{"formula": "monoclinic zirconium oxide", "sg": "P21/c, #14", "case": "Mg replacing Zr next to Hf replacing Zr, charge -1, spin 1/2, about C1 symmetry, nucleus: O with 1 Mg at 2.18 Å, 1 Zr at 2.20 Å and 1 Hf at 2.23 Å, with the most spin", "xc": "HSE06", "remark": "this charge is never the stable one", "principal ¹⁷O hyperfine value (smallest in size) [MHz]": 83.3, "principal ¹⁷O hyperfine value (middle in size) [MHz]": 83.7, "principal ¹⁷O hyperfine value (largest in size) [MHz]": -300, "core-polarization part of the isotropic ¹⁷O hyperfine coupling [MHz]": 109}
{"formula": "HfO2", "sg": "Pca21", "case": "C on O's site next to Y on Hf's site, charge 0, spin 1/2, on the O site with 4 Hf at a mean 2.18 Å, about C1 symmetry, nucleus: O with 2 Hf at 1.99 to 2.11 Å and 1 Y at 2.26 Å, 2.62 Å from the atom with the most spin", "xc": "HSE06", "remark": "the electron may be partly the host's own", "principal ¹⁷O hyperfine value (smallest in size) [MHz]": -13.0, "principal ¹⁷O hyperfine value (middle in size) [MHz]": -13.2, "principal ¹⁷O hyperfine value (largest in size) [MHz]": -29.7, "core-polarization part of the isotropic ¹⁷O hyperfine coupling [MHz]": 4.10}
{"formula": "β-gallia", "case": "S replacing O next to Mg replacing Ga, charge 0, spin 1/2, on the O site with 3 Ga at a mean 1.91 Å and the Ga site with 6 O at a mean 2.00 Å, about C1 symmetry, nucleus: O with 3 Ga at 1.88 to 2.04 Å, 2.49 Å from the atom with the most spin", "xc": "HSE06", "remark": "this charge is never the stable one", "principal ¹⁷O hyperfine value (smallest in size) [MHz]": -46.3, "principal ¹⁷O hyperfine value (middle in size) [MHz]": -47.4, "principal ¹⁷O hyperfine value (largest in size) [MHz]": -176, "core-polarization part of the isotropic ¹⁷O hyperfine coupling [MHz]": 36.6}
{"formula": "α-aluminium oxide", "case": "Hg replacing Al, charge +1, spin 1, about C3 symmetry, nucleus: O with 4 Al at 1.84 to 2.01 Å, 4.2 Å from the atom with the most spin, mean of 3 alike", "xc": "HSE06", "principal ¹⁷O hyperfine value (smallest in size) [MHz]": -1.16, "principal ¹⁷O hyperfine value (middle in size) [MHz]": -1.26, "principal ¹⁷O hyperfine value (largest in size) [MHz]": -7.09, "core-polarization part of the isotropic ¹⁷O hyperfine coupling [MHz]": 1.54}
{"formula": "ordered Hf0.5Zr0.5O2", "sg": "Pc, #7", "case": "Ta replacing Hf next to Al replacing Zr, polar orthorhombic phase, Hf and Zr in alternate (001) planes, charge -1, spin 1/2, about C1 symmetry, nucleus: O with 1 Ta at 2.01 Å, 1 Zr at 2.14 Å and 1 Hf at 2.16 Å, 2.01 Å from the atom with the most spin", "xc": "HSE06", "principal ¹⁷O hyperfine value (smallest in size) [MHz]": -1.98, "principal ¹⁷O hyperfine value (middle in size) [MHz]": 5.17, "principal ¹⁷O hyperfine value (largest in size) [MHz]": 7.60, "core-polarization part of the isotropic ¹⁷O hyperfine coupling [MHz]": 0.20}